First-principles data

compound, symmetry, system, theory, remark, result, experiment
Ga3PAs2, C2, -, MS0, -, theoretical lowest direct bandgap 1.325 eV, -
ThOPo, "P4/nmm, No. 129", "nanosheet, layer number N = 1", HSE06+D3(BJ), -, theoretical lowest direct bandgap 1.427 eV; hole effective mass (harmonic mean over directions) 0.251 m₀, -
AlCaAsO (112̄0) surface, "P6₃mc, No. 186", 5.8-Å-thick slab, r2SCAN, -, theoretical lowest direct bandgap 2.007 eV, -
CoPSe (cobalt phosphoselenide), "Pbca, No. 61", -, HSE12, -, theoretical lowest direct bandgap 2.154 eV, -
FeMg₂BaH₈, "P3̄m1, No. 164", -, HSE06, -, theoretical lowest direct bandgap 3.686 eV, -
Sc₂Se₃ (scandium(III) selenide), "Fddd, No. 70", "(001)-oriented surface, 5.7-Å-thick slab", HSE06, -, theoretical lowest direct bandgap 2.167 eV, bulk Sc2Se3 (Fddd): band gap = 2.13 eV
Cd₅Se₂Te₃, "Imm2, No. 44", -, HISS, -, theoretical lowest direct bandgap 1.637 eV, -
CaGeSeO₆ (112̄0) surface, "P312, No. 149", 7.3-Å-thick slab, HISS+SOC, -, theoretical lowest direct bandgap 5.035 eV, -
Pb₃MgS₃Se (010) surface, "Cm, No. 8", 10.2-Å-thick slab, r2SCAN+rVV10, -, theoretical lowest direct bandgap 1.052 eV, -
NaGeSb (101̄0) surface, "P6₃mc, No. 186", 3.5-Å-thick slab, r2SCAN, -, theoretical lowest direct bandgap 0.711 eV, -
AlZnNO, "Pca2₁, No. 29", -, HSEsol, -, theoretical lowest direct bandgap 3.561 eV, -
Sn₂Pb₂S₃Se (101̄0) surface, "R3̄m, No. 166", 6.0-Å-thick slab, r2SCAN, doubtful: the gap is so narrow that the bands may be crossed or inverted, theoretical lowest direct bandgap 0.076 eV, -
β-CuRbC₂ (110) surface, -, 6.3-Å-thick slab, r2SCAN, -, theoretical lowest direct bandgap 2.208 eV, -
HgMgS₂, "Cm, No. 8", -, HSE06, -, theoretical lowest direct bandgap 2.371 eV; hole effective mass (harmonic mean over directions) 1.010 m₀, -
In4GaP3As2, Imm2, "(100) surface, 4.1 Å film", HSE06, -, theoretical lowest direct bandgap 2.375 eV, -
AgPtO₂ (110) surface, "C2/m, No. 12", 8.8-Å-thick slab, HSE06, -, theoretical lowest direct bandgap 0.583 eV, -